First-principles data

Ba<sub>2</sub>AlAsSe<sub>5</sub> (space group Pnma, no. 62)
functional: r2SCAN+rVV10
mean Bader basin volume (Ba): 27.5 Å³
mean Bader basin volume (Al): 5.8 Å³
mean Bader basin volume (As): 21.3 Å³
mean Bader basin volume (Se): 36.3 Å³

Sc<sub>3</sub>RhGa<sub>2</sub>AlGe<sub>2</sub> (space group Amm2, no. 38)
functional: r²SCAN
elastic constant (C44): 68.1 GPa
elastic constant (C55): 93.4 GPa
elastic constant (C66): 94.5 GPa